Calculated properties

formula & space group & system & method & remark & result \\
\hline
Cu4 Hf3 Si2 & #189 & - & HSE06 & doubtful: it includes the strain energy of another functional's geometry & formation energy -0.51 eV per atom \\
Co6 Fe5 Si1(001) slab & #71 & 11.8 Å film & r2SCAN & - & density of states within about 0.2 eV of the Fermi level 0.437 states/eV per atom; spin polarisation near the Fermi level -17.22 %; largest spin moment on one atom 3.199 μB \\